Within GGA-PBEsol, rhombohedral LaAlO3 (space group R-3c) is found to have a lattice constant a of 5.353 Å, a lattice constant c of 13.05 Å, a density of 6.583 g/cm³, a mean distance to the nearest neighbour of 2.016 Å and a mean distance from Al to its 6 nearest neighbours of 1.899 Å. When it is measured, a = 3.792 Å (pseudocubic perovskite, single crystal, pseudocubic cell) and the density is 6.51 g/cm³ (pseudocubic perovskite, single crystal, 298 K).

Within GGA-PBEsol, a (11-20)-oriented surface of In2AlSb2As (space group #156) (slab thickness = 8.9 Å) is found to have an electron affinity of 4.0 eV.

Within HSE, a (1 0 0)-oriented surface of calcium tantalum oxide (CaTa2O6) (space group #136) (slab thickness = 9.8 Å) is found to have an electron affinity of 4.3 eV.

Within r²SCAN, lithium tin fluoride (Li2SnF6) (space group #162) is found to have a lattice constant a of 4.924 Å, a lattice constant c of 4.554 Å, a density of 4.282 g/cm³, a mean distance to the nearest neighbour of 1.985 Å and a shortest distance between two atoms of 1.981 Å. In experiments on it, a = 4.95, c = 4.56 Å (α, Li2ZrF6 type, low-temperature phase).

A (0 0 1)-oriented surface of galena (PbS) (slab thickness = 11.8 Å) was studied in LDA, where its ionization energy equals 4.6 eV. In the lab, PbS (Fm-3m) shows an ionisation energy of 5 eV (photoemission threshold).

A (0 0 1)-oriented surface of rock-salt HfC (space group #225) (slab thickness = 9.3 Å) was studied in GGA-PBE, where its mean distance to the nearest neighbour equals 2.273 Å, its distance between the film's outermost nuclei equals 6.977 Å and its shortest distance between two atoms equals 2.229 Å.

Within GGA-PBEsol, a film with its surfaces parallel to the (111) planes of Al3Ag intermetallic (~9 Å thick, outermost Ag replaced by Ga) is found to have a computed band gap of 0.0 eV.

Within LAK, a (1 0 0)-oriented surface of cadmium mercury sulfide (Cd4HgS5) (space group #119) (slab thickness = 4.2 Å) is found to have an ionization energy of 6.2 eV.

The (100) surface of GeSiO4 (space group Cmmm) (12.3 Å film) was studied in HSE06@PBE, where its computed band gap equals 4.5 eV.

A nanosheet of gallium sulfide (GaS) (space group #187) (1-layer) was studied in LDA, where its ionization energy equals 6.3 eV. When GaS (P63/mmc) is measured, the ionisation energy is 6.5 eV.

Within HSE, a sheet of PtS2 (space group P-3m1) (4 layers) is found to have an ionization energy of 5.7 eV.

Within PET-OMat-S+D3(BJ) (machine-learned potential), a neutral arsenic vacancy defect (Vac_As) in Al2PAs (space group #115) (pure-element reservoirs, 32-atom supercell) is found to have a formation energy of 3.6 eV.

A (0 1 0)-oriented surface of tungsten molybdenum oxide (WMoO5) (space group #38) (slab thickness = 3.7 Å) was studied in vdW-DF2, where its work function equals 5.0 eV.

Within GGA-PBE, the (10-11) surface of PdNi4 (space group R-3m) (4.5 Å film) is found to have a work function of 4.9 eV.

Within GGA-PBEsol, a neutral oxygen vacancy defect (Vac_O) (site 1 of 3) in As2O5 (space group #43) (supercell size: 28 atoms, chemical potential limit: O-rich) is found to have a formation energy of 0.2 eV.

SnSiO4 (space group #65) was studied in rigid-ion Morse (force field), where its volume equals 10 Å³/atom.

A (0001) film of TaGe2 (about 11 Å thick, with Al for the outermost Ge) was studied in GGA-PBE, where its work function equals 4.1 eV.

Within GGA-PBEsol, Sb substituting for Sn (next to 6 Te) in Sn2GeSeTe2 (space group P3m1) (1 in 8) is found to have a lattice constant a of 4.255 Å, a lattice constant c of 10.68 Å, a mean distance from the doped site to its 6 nearest neighbours of 3.127 Å and a change in volume per atom of -0.081 %.

A (11-20)-oriented surface of HfMoCN (space group #156) (slab thickness = 7.4 Å) was studied in GGA-PBEsol, where its mean distance to the nearest neighbour equals 2.094 Å, its distance between the film's outermost nuclei equals 6.072 Å and its shortest distance between two atoms equals 1.981 Å.

A (1 0 0)-oriented surface of tantalum niobium nitride (TaNbN2) (space group #44) (slab thickness = 7.4 Å) was studied in MACE-MPA-0 (machine-learned potential), where its surface energy equals 2.6 J/m2.

In2PAs (space group #166) was studied in r²SCAN, where its density of states within about 0.2 eV of the Fermi level equals 0.498 states/eV per atom and its mean Fermi velocity equals 6.833 10⁵ m/s.

Within r²SCAN, silicon-site gallium (Ga_Si) (site 2 of 4) in tin silicide (SnSi7) (space group #115) (substituted fraction x = 1/28) is found to have a lattice constant a of 3.930 Å, a lattice constant c of 11.29 Å, a mean distance from the doped site to its 4 nearest neighbours of 2.401 Å and a change in volume per atom of 0.408 %.

Within GGA-PBEsol, a (1 0 0)-oriented surface of tin silicide (SnSi) (space group #51) (8.5 Å thick hydrogen-passivated film) is found to have a density of states within about 0.2 eV of the Fermi level of 0.044 states/eV per atom.

Arsenic-site tellurium (Te_As) (site 3 of 3) in In6PAs5 (space group #3) (substituted fraction x = 1/10) was studied in GGA-PBEsol, where its computed gap between filled and empty levels equals 0.000 eV.

A (0 1 0)-oriented surface of GeSnO4 (space group #65) (slab thickness = 13.1 Å) was studied in GGA-PBEsol, where its computed band gap equals 1.0 eV.

The (001) surface of RuPtGeSi (space group P21) (9.8 Å film) was studied in GGA-PBE, where its mean distance to the nearest neighbour equals 2.480 Å, its distance between the film's outermost nuclei equals 8.462 Å and its shortest distance between two atoms equals 2.375 Å.

A (0001)-oriented surface of D019 Ti3Sn (slab thickness = 9.4 Å) was studied in GGA-PBEsol, where its mean distance to the nearest neighbour equals 2.776 Å, its distance between the film's outermost nuclei equals 7.597 Å and its shortest distance between two atoms equals 2.737 Å.

A neutral Te-on-Sn antisite (6-fold site) in Sn2Ge3Se3Te2 (space group Cm) (30-atom cell, from the pure elements) was studied in revTPSS (remark: doubtful: it includes the strain energy of another functional's geometry), where its formation energy equals 1.8 eV.

A neutral Sc-on-Cd antisite in ScCdInO4 (space group R3m) (49-atom cell, from the pure elements) was studied in SevenNet-l3i5 (machine-learned potential), where its formation energy equals -5.5 eV.

Within GGA-PBE, a (1 1 0)-oriented surface of diamond-cubic Ge (6.1 Å thick hydrogen-passivated film) is found to have an ionization energy of 4.6 eV.

Within PBE+D2, selenium-site antimony (Sb_Se) in Mo2S2SeTe (space group #156) (substituted fraction x = 1/4) is found to have a computed gap between filled and empty levels of 0.000 eV.

Within GGA-PBE, the (110) surface of chalcopyrite CuInSe2 (space group I-42d) (8.3 Å film) is found to have an electron affinity of 4.4 eV. As measured, CuInSe2 (I-42d) has an electron affinity of 4.58 eV.